DFT results

Task: estimate the r2SCAN meta-GGA result for yttrium diffusing by the vacancy mechanism in Au (Fm-3m, cubic) (Au-site substitutional–vacancy pair, vacancy also on the Au site).
Answer: net Bader charge of the Y atom in the transition state 1.92 e, Y magnetic moment at the saddle point 0 Bohr magnetons, saddle-point relaxation volume 3.5 Å³ and shortest Y-Au interatomic distance at the saddle point 2.81 Å

Q: What does r2SCAN meta-GGA give for an extra Y atom in organosilicate glass (SiCOH) with CH2 as a quarter of its bridges (charge +1, mean over cells) (remark: the glass is a bond-switching model)?
A: The Bader atomic charge of Y at the TS of the hop is 2.13 e, the M_tot at the migration TS is 0.0 Bohr magnetons, the nearest-neighbor distance of Y at the transition state of migration is 1.89 Å and the elastic strain energy of the glass network at the migration transition state is 9.11 eV.

Task: estimate the r2SCAN meta-GGA result for an excess Y atom dissolved in fluorosilicate glass (SiOF) at 7% F (charge state +1, ground-state site in each structural model, averaged over models) (remark: the glass is a bond-switching model).
Answer: net Bader charge of Y 2.26 e and total magnetic moment 0.0 Bohr magnetons

Task: estimate the r2SCAN meta-GGA result for the v_Y–Hf_Y complex in C-type Y2O3 (-2 charge state, at the Y site coordinated by 6 O (2.28 Å) and the one coordinated by 6 O (2.25–2.33 Å)).
Answer: Bader effective charge of an individual Y atom at a distance of 5.2 Å from the defect center 2.19 e

Q: What does r2SCAN meta-GGA give for yttrium diffusing by the vacancy mechanism in AlSc (Pm-3m, cubic) (initial configuration Y on Al site plus V(Al), ground-state pair has Y shifted to the Sc site)?
A: The Bader charge of Y in the lowest-energy configuration is 1.23 e, the magnetic moment of the yttrium atom in the minimum-energy configuration is 0.08 Bohr magnetons, the ground-state relaxation volume is 17.3 Å³, the d_min(Y-Al) in the lowest-energy configuration is 2.95 Å and the d_min(Y-Sc) in the lowest-energy configuration is 3.20 Å.

Q: What does r2SCAN meta-GGA give for yttrium diffusing by the vacancy mechanism in AlTi2C (P6_3/mmc, hexagonal) (Al-site substitutional–vacancy pair, vacancy also on the Al site)?
A: The net Bader charge of the Y atom in the transition state is 0.64 e, the Y magnetic moment at the saddle point is 0 Bohr magnetons, the saddle-point relaxation volume is 10.0 Å³, the shortest Y-Ti interatomic distance at the saddle point is 2.65 Å and the shortest Y-Al interatomic distance at the saddle point is 3.00 Å.

Q: What does r2SCAN meta-GGA give for interstitially incorporated Y in amorphous LaAlO3 (charge state +2, ground-state site in each structural model, averaged over models) (remark: a learned potential made the glass; charge or spin leaves the guest in some cells)?
A: The net Bader charge of Y is 2.00 e and the total magnetic moment is 1 Bohr magnetons.

Q: What does r2SCAN meta-GGA give for the F_i–Y_Zr complex in monoclinic ZrO2 (charge -2, atom: Y with 7 O at 2.21 to 2.43 Å and 1 F at 2.43 Å, part of the defect)?
A: The net Bader charge on Y in the ground state is 2.24 e.

Q: What does r2SCAN meta-GGA give for interstitially incorporated Y in amorphous HfO2 (charge state +3, ground-state site in each structural model, averaged over models) (remark: a learned potential made the glass)?
A: The net Bader charge of Y is 2.27 e and the total magnetic moment is 0.0 Bohr magnetons.

Q: What does r2SCAN meta-GGA give for interstitially incorporated Y in amorphous Ru80P20 (optimized from starting points in the largest free-volume pockets, avg. over sites) (remark: a learned potential made the glass)?
A: The net Bader charge on Y at the saddle point of the lowest-barrier jump is 1.62 e, the atoms-in-molecules (AIM) volume of Y at the saddle of the easiest diffusion jump is 13.1 Å³, the local moment on the Y atom at the top of the lowest migration barrier is 0 Bohr magnetons and the dNN(Y) at the saddle point of the lowest-barrier hop is 2.66 Å.

Q: What does r2SCAN meta-GGA give for an Y_Nb center in Nb2N (P-31m, trigonal)?
A: The Y Bader charge is 1.48 e, the magnetic moment on the Y atom is 0 Bohr magnetons, the V_rel is 6.8 Å³ and the closest Y-N contact is 2.27 Å.